formula & space group & case & functional & maximum long-time d-shell magnetic moment in the paramagnetic phase [μB] & largest instantaneous d-shell moment m_inst [μB] \\
\hline
tetragonal Al₁₀CoCuW₄ & No. 123 & rhenium on the tungsten site (next to 8 Al and 4 Cu), dopant: Re, 25% & PBEsol+DMFT & 0.908 & 1.581 \\
BaRu2O6 & Pbam & (100) surface, 9.0 Å film & PBEsol+DMFT & 1.646 & 2.219 \\